Formula  Method  CBO (In0.875Ga0.125P − InAs0.25P0.75) [eV]  VBO (InAs0.25P0.75 − In0.875Ga0.125P) [eV]  Calculated band gap of InAs0.25P0.75 [eV]  Calculated band gap of In0.875Ga0.125P [eV]
InAs0.25P0.75/In0.875Ga0.125P on InP(001)  HSE06 with spin–orbit coupling  0.126  0.125  1.094  1.345